| formula | space group | theory | WF [eV] |
|---|---|---|---|
| hexagonal CdHf4N3(10-10) | P6_3/mmc, #194 | DFT-r2SCAN | 3.35 |